Nb₂Rh₂TlSb in I4̄2d, tetragonal was studied in r²SCAN, where its enthalpy of formation equals -0.40 eV atom⁻¹. Sn₄N₅ in C2/m, monoclinic was studied in MACE-MPA-0 (machine-learned potential), where its enthalpy of formation equals 0.32 eV atom⁻¹.